| Formula | Case | Method | Remark | Result |
|---|---|---|---|---|
| bare Al(111) facet | reaction TaCl5 → TaCl4* + Cl* (dissociative adsorption), in-plane supercell area 1.10 nm² | rev-vdW-DF2//r2SCAN+rVV10 | r2SCAN+rVV10 missed its lab check on barriers | activation barrier from the adsorbed state 0.12 eV; apparent activation energy (TS relative to the separated reactants) -1.27 eV; barrier for the reverse reaction 0.42 eV; maximum uphill energy along the reaction pathway, from any state to any later one 0.12 eV |
| polar o-ZrO₂ with 6.25% of the cations replaced by Mg and 3.12% of the O sites left vacant as compensation | (001) film, +2% epitaxial strain, one Zr₃₀Mg₂O₆₂ SQS supercell | r2SCAN+rVV10 | - | ⟨δ_polar⟩ of the anions from fluorite sites 0.217 Å |
| O interstitial near the amorphous SiO₂/amorphous InGaZnO₄ interface | 4.7 Å deep in amorphous InGaZnO₄ measured from interface 1, +2 state with 1 Ga, 1 In and 1 O neighbours, -2 state with 2 Ga and 2 In neighbours | HSE06 hybrid DFT | one site in one model; a metastable level; its depth differs with its charge; this method missed its lab check | E(+2/+1) − E_V, with E_V of amorphous InGaZnO₄ 1.17 eV; (+2/+1) charge transition level below the CBM of amorphous InGaZnO₄ 1.46 eV; E(+2/+1) − E_V, with E_V of amorphous SiO₂ 1.52 eV; (+2/+1) charge transition level below the CBM of amorphous SiO₂ 5.95 eV |
| bare Ag(111) | ordered monolayer of the phosphonic acid C7H9O3P (R-PO(OH)2 → RPO3H* + ½ H2, R = benzyl), 3.97 molecules per nm², 2 per cell | BEEF-vdW on rev-vdW-DF2 geometries | this kind of calculation missed its lab check; such changes were mostly too negative | coating-induced work function change -0.27 eV |
| a-InGaZnO₄ (cooling rate 3 K/ps) | Ga atom (bonded to 4 O; 1.95 Å from the defect) at an O vacancy with one H 4.4 Å away (charge +1; as H on metal; the missing O was bonded to 2 Ga and 1 Zn; the metals nearest to the vacant site are Ga at 1.8 Å, Ga at 2.0 Å, Zn at 2.7 Å, Zn at 2.9 Å and Zn at 3.2 Å) | HSE06 on r2SCAN geometries | such values missed their lab check; a learned potential made the glass | C_Q(⁷¹Ga) 18.2 MHz |
| bare (111)-oriented copper surface | C atom (bonded to 3 H and Si; one of 3 alike) of intact adsorbed SiMe3(NH2), adsorbate coverage of 1.14 per nm² | r2SCAN ΔSCF on r2SCAN+rVV10 geometries | not checked against measurements | initial-state part of the C 1s shift (relative to C bonded to 3 H and Si in gaseous SiMe3(NH2), after adding the adsorbate-free surface's work function) 1.38 eV |
| 6L WS₂ (AbA/BcB/CaC/AbA/CaC/BcB) | atomic planes listed from the bottom, A/B/C for anions and a/b/c for cations | HSE06 on r2SCAN+rVV10 geometries | not checked against measurements | fraction of the CBM probability density in layer 5 from the bottom 0.00 %; fraction of the CBM probability density in layer 6 from the bottom 0.00 % |
| amorphous phase of In-Ga-Zn-O with 3:2:1 cation stoichiometry | H atom (neighbours Ga at 1.57 Å (which has 3 O), Zn at 1.93 Å (4 O); nearest O at 2.43 and 2.63 Å) at an O vacancy with one H 3.4 Å away (charge 0; as H on metal; the missing O was bonded to 1 Ga and 3 Zn; the metals nearest to the vacant site are Zn at 1.7 Å, Ga at 1.8 Å, Zn at 2.0 Å, In at 3.2 Å and Ga at 3.5 Å) | r2SCAN meta-GGA | a learned potential made the glass; this form is never the stable one in HSE06 | local s spin magnetization inside the PAW sphere 0.001 electrons |